Simulation summary

| Compound | Space group | Case | measured | Method | Remark | Result |
|---|---|---|---|---|---|---|
| Ta2NbC3 | Immm | - | - | MS2 | - | density of states within about 0.2 eV of the Fermi energy 0.312 states/eV per atom |
| L10 NiFe | P4/mmm | - | Fe0.5Ni0.5 (alloy, Fm-3m): ordered moment = 2.6 μB (for Fe, neutron diffraction and magnetometry) | RPBE | - | density of states within about 0.2 eV of the Fermi energy 0.586 states/eV per atom; mean Fermi velocity ⟨vF⟩ 4.972 10⁵ m/s; spin polarization P close to the Fermi level -41.68 %; maximum local spin moment 2.565 μB |
| ordered W0.5Mo0.5 | Cmmm | (100) slab, 6.3 Å thick film | - | DFT-PBE | - | density of states within about 0.2 eV of the Fermi energy 1.236 states/eV per atom |
| NbSTe | R3m | 2D slab, 4 layers thick | - | PBE+D3(BJ) | - | density of states within about 0.2 eV of the Fermi energy 1.005 states/eV per atom |
| Mo4Re | C2/m | (100) slab, 19.1 Å thick film | - | optB88-vdW | - | density of states within about 0.2 eV of the Fermi energy 0.849 states/eV per atom |
| ZrMoN2 | P-6m2 | (11-20) slab, 8.9 Å thick film | - | DFT-PBE | - | density of states within about 0.2 eV of the Fermi energy 0.660 states/eV per atom |
| BaCo2As2 | I4/mmm | (101) slab, 11.0 Å thick film | - | DFT-PBE | - | density of states within about 0.2 eV of the Fermi energy 0.808 states/eV per atom |
| ZnAl2 | Immm | (001) slab, 8.5 Å thick film | - | PBE+D3 | - | density of states within about 0.2 eV of the Fermi energy 0.355 states/eV per atom |
| CaLa5 | C2/m | (010) slab, 3.8 Å thick film | - | DFT-PBE | - | density of states within about 0.2 eV of the Fermi energy 2.172 states/eV per atom |
| rock-salt InN | Fm-3m | (110) surface, 11.5 Å film | - | DFT-PBE | - | density of states within about 0.2 eV of the Fermi energy 0.186 states/eV per atom |
| In6Al | C2/m | (100) slab, 11.7 Å thick film | - | rev-vdW-DF2 | - | density of states within about 0.2 eV of the Fermi energy 0.504 states/eV per atom |
| Zr4CrN5 | Immm | (010) slab, 6.8 Å thick film | - | DFT-PBEsol | - | density of states within about 0.2 eV of the Fermi energy 0.341 states/eV per atom; spin polarization P close to the Fermi level 5.87 %; maximum local spin moment 2.484 μB |
| indium bismuthide (InBi) | P4/nmm | (100) slab, 4.9 Å thick film | - | DFT-PBEsol | doubtful | density of states within about 0.2 eV of the Fermi energy 0.224 states/eV per atom |
| Ni2MnGa | I4/mmm | (100) surface, 3.7 Å film | - | DFT (r2SCAN) | - | density of states within about 0.2 eV of the Fermi energy 0.562 states/eV per atom; spin polarization P close to the Fermi level -4.49 %; maximum local spin moment 4.119 μB |
| L12 PtCu3 | - | (111) slab, 10.8 Å thick film | - | WC | doubtful | density of states within about 0.2 eV of the Fermi energy 0.407 states/eV per atom |
| CoPt | - | (11-20)-oriented slab, thickness ≈ 8 Å, indexed as {110} in the underlying cubic cell, Fe substituted for the outermost Co | - | DFT (r2SCAN) | - | density of states within about 0.2 eV of the Fermi energy 0.804 states/eV per atom; spin polarization P close to the Fermi level -63.97 %; maximum local spin moment 3.318 μB |
| actinium (Ac) | - | (110)-oriented slab, thickness ≈ 10 Å | - | rev-vdW-DF2 | - | density of states within about 0.2 eV of the Fermi energy 1.772 states/eV per atom |
| alpha-iron | - | (111) slab, 4.8 Å thick film | - | RPBE | - | density of states within about 0.2 eV of the Fermi energy 1.367 states/eV per atom; spin polarization P close to the Fermi level -11.19 %; maximum local spin moment 2.760 μB |
| ordered Zr0.5Ti0.5Si2 | Amm2 | (010) slab, 7.2 Å thick film | - | DFT (LDA) | - | density of states within about 0.2 eV of the Fermi energy 0.635 states/eV per atom |
| CrMnTe2 | P-3m1 | (10-10) slab, 3.5 Å thick film | - | DFT-PBEsol | - | density of states within about 0.2 eV of the Fermi energy 0.721 states/eV per atom; spin polarization P close to the Fermi level 6.10 %; maximum local spin moment 3.734 μB |
| CoNiGeSi | Pmm2 | (110) slab, 4.4 Å thick film | - | DFT (LDA) | - | density of states within about 0.2 eV of the Fermi energy 0.987 states/eV per atom |
| RuCuAl4 | I422 | (100) slab, 5.9 Å thick film | - | DFT-PBEsol | - | density of states within about 0.2 eV of the Fermi energy 0.685 states/eV per atom |
| WRuO4 | Cmmm | (100) slab, 6.8 Å thick film | - | DFT-PBE | - | density of states within about 0.2 eV of the Fermi energy 0.673 states/eV per atom |
| rocksalt titanium mononitride | Fm-3m | (110) slab, 7.4 Å thick film | - | DFT-PBE | - | density of states within about 0.2 eV of the Fermi energy 0.503 states/eV per atom |